r2SCAN gives dititanium carbide (space group Fd-3m, no. 227) a density of 4.46 g/cm³, an energy above competing phases of 5 meV/atom, a cohesive energy of 6.40 eV/atom and a states at Fermi level of 0.38 per eV per atom.

r²SCAN+rVV10 predicts that NaBa2O (space group Cmme, no. 67) has a bulk modulus of 11 GPa.